## Ca2MgCo2 (Immm, No. 71)
DFT-r2SCAN results
remark: doubtful: it relaxed to a cell whose proportions differ from the given one's by over 8%; without LO-TO splitting
top optical phonon: 272 cm⁻¹

## SnGe5 (Cm, No. 8)
GFN1-xTB (tight binding) results
volume: 25.6 Å³ per atom

## Nb2Ti2GeSi (P4mm, No. 99)
DFT-PBEsol results
remark: without LO-TO splitting
top optical phonon: 403 cm⁻¹

## ZnAlAsS (R3m, No. 160)
SCAN results
hole mass (harmonic mean over directions): 0.299 m_e

## CsRbPdCuCl6 (I-4m2)
DFT-r2SCAN results
density of states within about 0.4 eV of the Fermi level: 0.228 states/eV per atom
highest zone-centre vibration of the computed cell: 297.3 cm⁻¹

## PGaO2S (P4mm)
rVV10 results
energy of formation: -0.92 eV per atom

## Nb2CoPd3 (C2, No. 5)
DFT-PBEsol results
energy of formation: -0.30 eV per atom

## Sc3Ir2In3 (P-62m, No. 189)
DFT-r2SCAN results
density of states within about 0.2 eV of the Fermi level: 0.579 states/eV per atom

## Ca2Au3 (P-3m1, No. 164)
DFT-r2SCAN results
density of states within about 0.2 eV of the Fermi level: 0.295 states/eV per atom
Drude plasma energy (mean over directions): 4.178 eV
Drude plasma energy (in the basal plane): 3.955 eV
Drude plasma energy (along c): 4.592 eV
resistivity times mean free path, ρλ (mean over directions): 21.20 10⁻¹⁶ Ω m²
resistivity times mean free path, ρλ (in the basal plane): 23.75 10⁻¹⁶ Ω m²

## Ti3TeO5 (P31m, No. 157)
r²SCAN+D3(BJ) results
remark: doubtful
mean electron mass: 2.38 electron masses

## TaB4 (P6_3/mmc, No. 194)
PET-OMAD-S (machine-learned potential) results
elastic constant C44: 128.8 GPa
Poisson's ratio (Hill average): 0.236
longitudinal speed of sound in a polycrystal: 7.143 km/s
transverse speed of sound in a polycrystal: 4.200 km/s
elastic Debye temperature: 676.8 K

## Co5Pd (P-3m1, No. 164), 10 GPa
MEAM (force field) results
lowest optical phonon at the zone centre (negative if imaginary): 78.16 cm⁻¹